DFT results

We ran DD-RSH-CAM with spin-orbit coupling on orthorhombic Sr2SnSe3S (space group Ama2) and found that its calculated band gap is 3.6 eV.

When monoclinic InGa3AsP3 (space group Cm) is calculated with r2SCAN+rVV10, the calculated band gap is 1.1 eV.

We ran r2SCAN meta-GGA on tetragonal Hf4Nb3H (space group I-4m2) and found that its calculated band gap is 0.0 eV.

We ran r2SCAN+rVV10 on orthorhombic Cs2GeI3Br (space group Cmc21) and found that its calculated band gap is 1.5 eV.

We ran HSE06 hybrid DFT on rhombohedral LuBiTe3 (space group R3m) and found that its calculated band gap is 1.5 eV.

We ran HSE06 hybrid DFT on orthorhombic NiGeS (space group Pca21) and found that its calculated band gap is 0.4 eV.

We ran HSE06 hybrid DFT on delafossite AgTaN2 (space group R-3m) and found that its calculated band gap is 1.8 eV.

In experiments on ZrTc2 (C14, P63/mmc), the band gap is 0 eV (a metal, no gap). When cubic ZrTc2 (space group Fd-3m) is calculated with GGA-PBEsol, the calculated band gap is 0.0 eV.